At the LAK level, TaNb3Cr8 (space group P-4m2, No. 115) (remark: doubtful: it includes the strain energy of another functional's geometry) shows a mixing energy relative to TaCr2 and NbCr2 in the Fd-3m structure of -0.268 meV/atom.